the reaction CHCHCCHCHCHO* → CHCHCCHCHCO* + H* on Rh(100)
functional: harmonic transition-state theory on optB88-vdW//rev-vdW-DF2
remark: the same calculation in rev-vdW-DF2 missed its lab check on barriers
log10 of the forward rate constant in s⁻¹ (200 °C): 11.4
log10 of the forward rate constant in s⁻¹ (300 °C): 11.8
log10 of the forward rate constant in s⁻¹ (400 °C): 12.0
log10 of the backward rate constant in s⁻¹ (300 °C, per site at unit coverages): 7.0

monoclinic ZrO2 (space group P21/c), Pt on Zr's site, net spin 1 μB at charge -3 and 0 μB at charge -4, in a metastable form at charge -3
functional: HSE06 hybrid DFT
remark: it has rearranged away from the named sites; one charge is never the lowest (negative U)
transition level above valence band (-3/-4): 3.60 eV
transition level below conduction band (-3/-4): 1.69 eV

bare anatase TiO2(101), reaction Ti(CF3COO)* + CF3COOH(g) → Ti(CF3COO)2* + H* (on O) at a top Ti atom (originally bonded to 5 O), 1.55 nm² cell
functional: RPBE//r²SCAN+rVV10
remark: not checked against measurements; a state may be metastable
reaction energy of the ligand's uptake: 0.31 eV

[Ta(HPO4)(H2PO4)(OH)3]⁻ in aqueous solution, distorted octahedral, singlet, ligand bound by 3 phosphoryl O, protonated at phosphoryl O ×3; ligand, in any protonation state: phosphate
functional: ωB97M-V/SMD//B3LYP-D4 with no outer waters
HOMO energy: -10.776 eV
LUMO energy (may be a diffuse state): 0.710 eV
continuum solvation energy: -290.9 kJ/mol
dipole moment (about the center of mass): 11.18 D

(110)-oriented tungsten with 1.2 × 10¹⁴ chlorine atoms/cm² added to its bare surface, recoil ejection of WCl from the surface, whole WCl group kicked away from the surface along its normal, ligands shared with neighbours included, 10 W-W and 2 Cl-W surface bonds, W 1.91 Å below the topmost atom, 0.85 nm² slab cell at 0 K, single trajectory, 11.95 eV recoil
functional: r²SCAN molecular dynamics
force pulling the WCl back (at 175.95 fs): 1.70 eV/Å
force pulling the WCl back (at 242.75 fs): 0.75 eV/Å
force pulling the WCl back (at 349.92 fs): 0.24 eV/Å

Si(001)-(2×1)-Br surface, neutral Al atom on Si's site, 2.36 nm² supercell
functional: r²SCAN+rVV10
remark: this method missed its lab check
segregation energy from the ninth atomic layer to the sixth atomic layer (negative if favourable): -0.02 eV
segregation energy from the ninth atomic layer to the top atomic layer, with that site's Br gone to the gas as ½ Br2 (negative if favourable): 1.09 eV

amorphous Ta2O5, reaction Ta-O + CH3OH → Ta-OCH3 + H-O of one molecule with one Ta-O bond, at one 1.9 Å bond picked for a low transition state, with the attacked Ta bonded to 6 O, and the leaving O to 2 Ta at an angle of 130° to the bond
functional: PBE0-D3(BJ) on r²SCAN+rVV10 geometries
remark: the same calculation in r2SCAN+rVV10 missed its lab check on reaction energies; a learned potential made the glass; other bonds change too; the search is unsure in glasses with a metal; the attacked bond doesn't fully break
reaction energy (from the free gas and the empty glass, negative if favourable): -0.42 eV

ML MoS2:Cl (Cl in place of S, 2.9 per nm²), recoil ejection of MoCl2 from the surface, collective outward surface-normal recoil of 13.12 eV on MoCl2 with its co-shared ligands, 4 Mo-S and 4 Cl-Mo substrate bonds, Mo 1.90 Å below the highest atom, 1.40 nm² cell, 0 K, one trajectory
functional: r²SCAN molecular dynamics
gain in potential energy (at 14.8 fs): 2.48 eV
gain in potential energy (at 30.71 fs): 4.31 eV
gain in potential energy (at 49.44 fs): 5.51 eV
gain in potential energy (at 72.46 fs): 6.16 eV
gain in potential energy (at 97.45 fs): 6.42 eV
gain in potential energy (at 125.57 fs): 8.37 eV